First-principles data

Compound, Space group, Case, Functional, Remark, Result, expt.
BaLaAl2Ge2, Pmm2, -, PBE, -, mean atomic volume 26.0 Å3/atom, -
CuO, P4₂/mmc, lattice parameters set to AgO values, RPBE, -, c44 -42.46 GPa, -
ZnHg₂STe₂, P3m1, lattice parameters set to CdHg₂STe₂ values, PBEsol, -, c44 15.54 GPa; Voigt-Reuss-Hill Poisson ratio ν_VRH 0.283; isotropic aggregate VP 2.905 km s⁻¹; transverse acoustic velocity vT in polycrystalline form 1.598 km s⁻¹; Debye characteristic temperature from elastic data 168.2 K, -
příbramite (CuSbSe₂), -, -, HSE06+D3(BJ), -, theoretical band gap Eg 1.25 eV, "optical gap = 1.05 eV (orthorhombic, single crystal, solvothermally grown)"
CuPt-ordered In₀.₅Ga₀.₅Sb, -, -, PBE, -, bulk elastic modulus 39 GPa, -
VWO₅, Pmn2₁, +2.4% equibiaxial strain in (001), r2SCAN, -, largest on-site spin moment 0.950 μ_B; E_strain 10.00 meV atom⁻¹; half-trace of the in-plane stress tensor (compression negative) 5.180 GPa, -
ordered Hf₀.₇₅Zr₀.₂₅O₂, P1, +2.25% [010]/[001] shear strain, mBJ, doubtful: the differences between the cells may be largely numerical noise or rounding, hole effective mass (harmonic mean over directions) 2.634 m0, -
PbSnNCl, R3m, -, PET-MAD-S 1.6 (machine-learned potential), -, wavenumber of the lowest-lying optical phonon at the Brillouin zone centre (negative if imaginary) 50.51 cm⁻¹, -